formula & system & theory & remark & rhodium vacancy formation energy [eV] \\
\hline
Rh self-diffusion along the coincidence interface of Rh(111) with N-terminated wurtzite AlN(000-1) & matched at 4:3 surface cells, rotated by 30°, AlN strained by -0.1% and -0.1% & RPBE & the same calculation in r2SCAN missed its lab check; an idealized interface & 0.36 \\